Calculated properties

crystal & system & theory & remark & last normal stress before it first gives way [GPa] \\
\hline
undoped Σ9 (114)[1$\bar{1}$0] symmetric-tilt GB of fcc Cu & normal tensile loading at 0 K, zero lateral strain, bicrystal of 54 sites, 2.5 Å minimum width, 12 Å GB spacing, cutoff 450 eV & RPBE & not checked against measurements; a lower structure of the boundary may exist; the cell's two boundaries interact & 7.3 \\
interstitial N at the Σ5 (310)[001] symmetric tilt grain boundary in bcc Mo & one N atom per 0.31 nm² of boundary, pulled along its normal at 0 K with the lateral lattice held, 52-site bicrystal 5.2 Å across at its narrowest with boundaries 13 Å apart & DFT (PBEsol) & not checked against measurements & 19.2 \\